Calculated properties

HSE06-D3(BJ)//r2SCAN+rVV10 run on Si0.5Ge0.5(100), with OH on each dimer's Si and H on its Ge, on alternate sides of the row, reaction MoCl5 → MoCl4* + Cl* (opening one of the surface's Si-Ge bonds), 1.22 nm² cell (remark: not checked against measurements; one random arrangement of the alloy) finished: ΔE_rxn (separated reactants → adsorbed products, surface annealed) = -2.32 eV
transition-state theory on optB88-vdW//r2SCAN+rVV10 run on bare TiN(100), (1,3-cyclohexadiene)(p-cymene)ruthenium adsorbed on a full inhibitor layer of aniline (bound by aniline → C6H6N* + ½ H2; 4.5 per nm²), less one molecule per cell,, 1.78 nm² cell (remark: not checked against measurements; its electronic state is in doubt; with estimated vibrations) finished: activation energy for molecular desorption from the Arrhenius equation at 250 °C = 1.06 eV, base-10 logarithm of the rate constant for desorption of the intact molecule in s⁻¹ at 150 °C = 6.3, base-10 logarithm of the rate constant for desorption of the intact molecule in s⁻¹ at 250 °C = 8.7, base-10 logarithm of the rate constant for desorption of the intact molecule in s⁻¹ at 350 °C = 10.3
transition-state theory on rev-vdW-DF2//r2SCAN+rVV10 run on H-terminated Si(110) (one H per top-layer Si atom), reaction Si-H* + MoCl5 → Si-Cl* + MoHCl4, 1.25 nm² slab cell, gas phase at 10 Pa (remark: this method missed its lab check on sticking probabilities) finished: log10(k/s⁻¹) from the adsorbed state at 250 °C = 4.0
transition-state theory on optB88-vdW//r2SCAN+rVV10 run on clean Cu(111), reaction AlEt3 → C6H14Al* + H* (by C-H scission; AlEt3 = triethylaluminium) at a full inhibitor layer of aniline (bound by aniline → C6H6N* + ½ H2; 5.4 per nm²), 1.48 nm² slab cell, gas phase at 10 Pa (remark: not checked against measurements; from a constrained structure, not a true saddle; with estimated vibrations) finished: Arrhenius activation energy Ea with the adsorbed state as initial state, T = 250 °C = 4.20 eV, log10(k/s⁻¹) from the adsorbed state at 250 °C = -28.0, decadic logarithm of the reaction probability per incident molecule at 250 °C = -39.8
transition-state theory on ωB97M-V//r2SCAN+rVV10 run on amorphous HfO2 with 6.7 OH per nm², reaction OctSH → C8H17S* + H* (by S-H scission; OctSH = 1-octanethiol), 2.39 nm² cell, gas at 10 Pa (remark: r2SCAN+rVV10 missed its lab check on sticking probabilities; one patch of a glass that a learned potential made; the product can fall back, so it assumes a further step that takes 1 s; the product is barely a minimum; with estimated vibrations) finished: log10(net TOF / s⁻¹) at 150 °C, without competing reactions = -6.1, log10(net TOF / s⁻¹) at 250 °C, without competing reactions = -5.6, log10(net TOF / s⁻¹) at 350 °C, without competing reactions = -7.2, log10(net TOF / s⁻¹) at 450 °C, without competing reactions = -8.4
optB88-vdW//r2SCAN+rVV10 run on clean Mo(110), MoCl5 adsorbed on a full inhibitor layer of benzenethiol (bound by PhSH → C6H5S* + ½ H2; 2.0 per nm²), less one molecule per cell,, slab cell with a surface area of 1.54 nm² (remark: not checked against measurements; its electronic state is in doubt) finished: energy of molecular adsorption, with negative values meaning bound = -6.41 eV
transition-state theory on r2SCAN+rVV10 run on disordered RuO₂ on Ru(0001) with an OH density of 3.8 nm⁻² (ruthenium native-oxide model), reaction HfCpCl3 → Hf(C5H5)Cl2* + Cl* (HfCpCl3 = trichloro(cyclopentadienyl)hafnium), 1.57 nm² slab cell, gas phase at 10 Pa (remark: this method missed its lab check on sticking probabilities; a structure isn't fully relaxed; an unconfirmed saddle; includes a change of the surface's moments; one patch of a glass that a learned potential made; with estimated vibrations) finished: log10 of the first-order pre-exponential factor for reaction of the adsorbed species in s⁻¹ at 250 °C = 13.4, log10(k/s⁻¹) from the adsorbed state at 250 °C = 8.9
transition-state theory on optB88-vdW//r2SCAN+rVV10 run on methylated a-SiO₂ (SiOCH model) with 2.8 Si-CH₃ and 1.4 OH per nm², reaction O-H* + Ir(MeCp)(chd) → O-Ir(chd)* + MeCpH (Ir(MeCp)(chd) = (1,3-cyclohexadiene)(methylcyclopentadienyl)iridium), 1.45 nm² slab cell, gas phase at 10 Pa (remark: r2SCAN+rVV10 missed its lab check on sticking probabilities; one patch of a glass that a learned potential made; the slab may have a lower form) finished: Arrhenius activation energy Ea with the adsorbed state as initial state, T = 250 °C = 1.25 eV, log10(k/s⁻¹) from the adsorbed state at 250 °C = 0.6, common logarithm of the rate coefficient for the reverse process (per second) at 250 °C = 6.8, decadic logarithm of the reaction probability per incident molecule at 250 °C = -10.0
rev-vdW-DF2//r2SCAN+rVV10 run on Ru(0001)-(1×1)-H with H in fcc sites, reaction RuCp2 → C10H9Ru* + H* (by C-H scission; RuCp2 = bis(cyclopentadienyl)ruthenium), slab cell with a surface area of 1.01 nm² (remark: not checked against measurements) finished: ΔE_rxn (separated reactants → adsorbed products, surface annealed) = 0.70 eV
r2SCAN+rVV10 run on amorphous MoO₃, OH coverage 4.1 nm⁻² (native MoOx model), reaction C2H5O* + H2O → EtOH + OH* at a full inhibitor layer of ethanol (bound by EtOH + OH* → C2H5O* + H2O; 3.4 per nm²), slab cell with a surface area of 1.46 nm² (remark: this method missed its lab check on layers' densities and losses; one patch of a glass that a learned potential made) finished: surface reaction barrier starting from the adsorbed state = 0.76 eV, TS energy relative to separated reactants = 0.25 eV, ΔEr for non-interacting reactants going to non-interacting products = 0.08 eV
r2SCAN+rVV10 run on clean W(110), reaction MoF6 → MoF6* (between the inhibitors) at a full inhibitor layer of ethanol (bound by EtOH → C2H5O* + ½ H2; 6.7 per nm²), slab cell with a surface area of 1.48 nm² (remark: not checked against measurements; the top may be a constrained point on the way into the layer) finished: TS energy relative to separated reactants = -1.25 eV
transition-state theory on optB88-vdW//r2SCAN+rVV10 run on amorphous Si3N4 with 4.3 F and 4.3 NH per nm², reaction Ru(dmbd)(CO)3 → Ru(dmbd)(CO)2* + CO (Ru(dmbd)(CO)3 = tricarbonyl(2,3-dimethylbutadiene)ruthenium), 1.16 nm² cell, gas at 10 Pa (remark: r2SCAN+rVV10 missed its lab check on sticking probabilities; a higher saddle may lie on the way; an unconfirmed saddle; an upper limit; its edge-sharing tetrahedra may be unusually reactive; one patch of a glass that a learned potential made; the slab has a lower form) finished: Arrhenius activation energy Ea with the adsorbed state as initial state, T = 250 °C = 1.70 eV, log10(k/s⁻¹) from the adsorbed state at 250 °C = -3.0, decadic logarithm of the reaction probability per incident molecule at 250 °C = -12.7
r2SCAN+rVV10 run on bare Co(0001), reaction C4H7O* + H2 → butanal + H* at a full inhibitor layer of butanal (bound by butanal → C4H7O* + ½ H2; 6.1 per nm²), 1.47 nm² cell (remark: this method missed its lab check on layers' densities and losses; the reference surface relaxed to a lower form; the surface rearranged as it relaxed) finished: ΔEr for non-interacting reactants going to non-interacting products = 0.49 eV, ΔE, separated reactants → separated products, annealed surface = 0.29 eV
transition-state theory on r2SCAN+rVV10 run on O-Ru(dmpd)*-decorated amorphous TiO₂ (4.1 OH per nm²), made by O-H* + Ru(dmpd)2 → O-Ru(dmpd)* + Hdmpd, H2 adsorbed, slab cell with a surface area of 1.46 nm² (remark: not checked against measurements; one patch of a glass that a learned potential made; the precursor's own reaction is doubtful) finished: activation energy for molecular desorption from the Arrhenius equation at 250 °C = 0.37 eV, log10(A_des / s⁻¹) for molecular desorption at 250 °C = 15.3, base-10 logarithm of the rate constant for desorption of the intact molecule in s⁻¹ at 150 °C = 10.9, base-10 logarithm of the rate constant for desorption of the intact molecule in s⁻¹ at 250 °C = 11.8, base-10 logarithm of the rate constant for desorption of the intact molecule in s⁻¹ at 350 °C = 12.3, base-10 logarithm of the rate constant for desorption of the intact molecule in s⁻¹ at 450 °C = 12.7
transition-state theory on optB88-vdW//r2SCAN+rVV10 run on unpassivated (010)-oriented NiSi (Pnma axes, with b the smallest lattice constant), reaction C4H9S* → C4H8 + SH* at a full inhibitor layer of butanethiol (bound by BuSH → C4H9S* + H*; 4.4 per nm²), slab cell with a surface area of 1.13 nm² (remark: r2SCAN+rVV10 missed its lab check on layers' densities and losses; the loss may only thin the layer; the slab has a lower form; with estimated vibrations) finished: log10(net TOF / s⁻¹) at 150 °C, without competing reactions = -1.7, log10(net TOF / s⁻¹) at 250 °C, without competing reactions = 1.2, log10(net TOF / s⁻¹) at 350 °C, without competing reactions = 3.2, log10(net TOF / s⁻¹) at 450 °C, without competing reactions = 4.6
optB88-vdW//r2SCAN+rVV10 run on amorphous Al₂O₃ with 7.2 OH per nm² plus the O-MoO₂Br* groups left by O-H* + MoO₂Br₂ → O-MoO₂Br* + HBr, reaction MoO2Br* + H2 → MoHOBr(OH)*, slab cell with a surface area of 1.11 nm² (remark: not checked against measurements; one patch of a glass that a learned potential made; the slab has a lower form) finished: surface reaction barrier starting from the adsorbed state = 1.81 eV, TS energy relative to separated reactants = 1.68 eV, reaction energy to the adsorbed products, relative to the separated reactants = 0.47 eV
transition-state theory on optB88-vdW//r2SCAN+rVV10 run on clean Pt(111), reaction [C5H4N]* + Ru(tmm)(CO)3 → [C5H4N]Ru(tmm)(CO)2* + CO (Ru(tmm)(CO)3 = tricarbonyl(trimethylenemethane)ruthenium) at a full inhibitor layer of pyridine (bound by pyridine → C5H4N* + ½ H2; 4.2 per nm²), 1.67 nm² slab cell, gas phase at 10 Pa (remark: not checked against measurements; a structure isn't fully relaxed; from a constrained structure, not a true saddle; other bonds change too; the top may be a constrained point on the way into the layer; with estimated vibrations) finished: log10(k/s⁻¹) from the adsorbed state at 250 °C = -17.1
optB88-vdW//r2SCAN+rVV10 run on bare NiAl(110) surface, reaction [C4H9S]* + MoCl5 → Cl* + [C4H9S]MoCl4 at a full inhibitor layer of butanethiol (bound by BuSH → C4H9S* + ½ H2; 6.5 per nm²), less one molecule per cell,, slab cell with a surface area of 0.92 nm² (remark: not checked against measurements; the reference layer relaxed to a lower form) finished: ΔEr for non-interacting reactants going to non-interacting products = -0.44 eV
optB88-vdW//r2SCAN+rVV10 run on bare TaN(100), cubic phase, distorted, reaction Ru(EtCp)(dmpd) → C14H19Ru* + H* (by C-H scission, on the surface's metal atoms; Ru(EtCp)(dmpd) = (2,4-dimethylpentadienyl)(ethylcyclopentadienyl)ruthenium), slab cell with a surface area of 1.54 nm² (remark: not checked against measurements; its electronic state is in doubt; other bonds change too; the ideal slab's distortion is peculiar to this cell) finished: reaction energy to the adsorbed products, relative to the separated reactants = -2.50 eV
transition-state theory on optB88-vdW//r2SCAN+rVV10 run on native oxide of Co metal (wurtzite CoO(0001) model, 5.7 bridging OH groups per nm²), bis(ethylcyclopentadienyl)ruthenium adsorbed on a full inhibitor layer of (dimethylamino)trimethylsilane (bound by SiMe3(NMe2) + H* → SiC3H9* + C2H7N; 2.8 per nm²), less one molecule per cell,, 1.40 nm² slab cell, gas phase at 10 Pa (remark: not checked against measurements; this method nearly closes the oxide's gap; with estimated vibrations) finished: lg θeq for molecular adsorption at 250 °C, with no reactions considered = -3.8